Computed values

[EAM (force field)] AuAg3 in C2/m, (010) surface, 7.2 Å film: surface energy = 1.12 J/m²
[DFT-HSE06] PtPdNi2 (11-20) surface in R-3m, 5.3 Å thick film: magnetic moment = 0.72 μB per atom
[r²SCAN+SOC] Ti10VSb5 in C2, neutral Ti-site vacancy (6-fold site), 32-atom simulation cell: DOS within ~0.4 eV of EF = 0.909 states/eV per atom
[PET-OMat-S (machine-learned potential)] Hf4Co7Ge6 in Im-3m, Hf-site W, 1/8 substitution: substitution energy = 2.78 eV
[DFT-r2SCAN] Al7As5Sb2 in R3m, Al-site Ge (site 7 of 7), 1/21 substitution (remark: doubtful): total spin moment ms of the cell = 0.250 μB, highest spin magnetic moment among all atomic sites = 0.034 μB
[DFT-HSE06] SrScPt2Zn in I-4m2, (100) surface, 6.3 Å film: calculated Eg = 0.00 eV
[DFT-HSE06] NaBeP in P-6m2, (11-20) surface, 9.1 Å film: electron affinity χ = 3.05 eV
[DFT-HSE06] VTaC2 in P3, neutral Ta-site vacancy (site 1 of 3), supercell size: 36 atoms, reference: pure elements (remark: doubtful: it includes the strain energy of another functional's geometry): formation energy = 8.05 eV
[DFT-HSE06] IrCo4Pt (10-10) surface in P-3m1, 4.5 Å thick film: calculated Eg = 0.00 eV
[HLE17] SrMg4Zn in Pmma, neutral Sr-on-Mg antisite (next to 8 Mg, 2 Sr and 2 Zn), 24-atom cell: DOS within ~0.4 eV of EF = 0.507 states/eV per atom
[DFT (LDA)] CaCo2As2 in I4/mmm, neutral Co vacancy, 25-atom cell, from the pure elements (remark: doubtful: it includes the strain energy of another functional's geometry): formation energy = 0.26 eV
[DFT-r2SCAN] InGa4AlSb6 in Cm, neutral Sb-site vacancy (site 2 of 4), 36-atom simulation cell: average outward displacement of the defect's nearest neighbors = -0.231 Å, maximum atomic displacement in the host lattice = 0.737 Å
[DFT-HSE06] HgZn2S2Se (11-20) surface in P3m1, 4.0 Å thick film: surface energy = 0.23 J/m²
[DFT-r2SCAN] Ta15W in Pm-3m, Ta-site Nb (site 1 of 4), 1/30 substitution: substitution energy = 0.02 eV
[HSE06+D3(BJ)] titanium diselenide in C2/m: DOS within ~0.4 eV of EF = 0.140 states/eV per atom
[vdW-DF-C09] Sn2TiO4 in P42/mbc (remark: doubtful: it includes the strain energy of another functional's geometry): ΔEf = -2.32 eV/atom